Simulation summary

freestanding ZrO2 membrane with (010) faces and 6 cation layers, derived from the centrosymmetric Pbcn polymorph, indexed on a 5.0 × 5.6 × 5.2 Å cell, with 1 H2O taken up on each face per 26 Å² cell by r²SCAN+rVV10 (remark: not checked against measurements; the Pbcn crystal isn't quite a minimum; it may have no barrier to the lower form; sensitive to the arrangement of H; only metastable; the k-mesh can miss a band edge) => depth of the bulk conduction band minimum below the mean vacuum level of the two faces 2.46 eV